Calculations on the (101) facet of Ba1 O3 Zr1 (space group No. 74) (BaO termination above ZrO₂, from the bulk band edges) with DFT-r2SCAN yield a valence band maximum below the vacuum level of 3.96 eV.